According to r²SCAN, ordered ScPtIn0.5Ga1.5 (space group Cm, No. 8) has an average Bader volume per Sc atom of 11.7 Å³, an average Bader volume per Pt atom of 24.9 Å³, an average Bader volume per In atom of 20.8 Å³ and an average Bader volume per Ga atom of 16.1 Å³.